DFT results

crystal	symmetry	system	functional	remark	result
the (010) surface of polar orthorhombic (Pmn21) HfO2	-	bare, lowest termination found	r²SCAN+rVV10	not checked against measurements	surface energy 1.28 J/m²
BN	F-43m	interstitial Ni, charge +2, 2 unpaired electrons, no free-carrier scattering, 1e20 defects/cm³	HSE06 (partly with r²SCAN force constants) + T-matrix and Boltzmann transport	the same calculation in r2SCAN missed its lab check on dopants that give free carriers; the defect's scattering is probably a little low; leaves out scattering by the defect's spin or reorientation	mean phonon-defect scattering rate τ⁻¹ at a frequency of 3 THz 1.8 ns⁻¹; mean phonon-defect scattering rate τ⁻¹ at a frequency of 4 THz 7.0 ns⁻¹; mean phonon-defect scattering rate τ⁻¹ at a frequency of 6 THz 93 ns⁻¹; mean phonon-defect scattering rate τ⁻¹ at a frequency of 8 THz 740 ns⁻¹; mean phonon-defect scattering rate τ⁻¹ at a frequency of 12 THz 260 ns⁻¹; mean phonon-defect scattering rate τ⁻¹ at a frequency of 16 THz 160 ns⁻¹
unsaturated Ge bond with Ge_2Si back-bonds near the SiO2/Si0.25Ge0.75(001) interface, Si0.25Ge0.75 being strain-free	-	0.5 Å into the Si0.25Ge0.75 from interface 2, total charge +1, reaction: Ge-H + H in a bond of the channel → bare Ge + H2	hybrid DFT (HSE06)	one path at one site in one model; this method missed its lab check	energy of the transition state measured from the separated neutral dangling bond, H2 gas molecule and hole at the top of the Si0.25Ge0.75 valence band 1.13 eV; final-state energy relative to the isolated neutral dangling bond, gas-phase H2 and a hole at the Si0.25Ge0.75 VBM 0.36 eV
the aqueous cleavage of the Si-O bond of SiF3-OB(OH)2 (a cluster model of borosilicate glass) by HF	-	3 further explicit waters, etchant at 1 mol/L, associative path	ωB97M-V/C-PCM//B3LYP-D4	this method missed its lab check; in ωB97M-V/SMD it lies below a neighboring minimum, so is no barrier from that side	relative Gibbs energy of the third transition state (hydrogen transfer, 25 °C, separated reactants = 0) 11.0 kJ mol⁻¹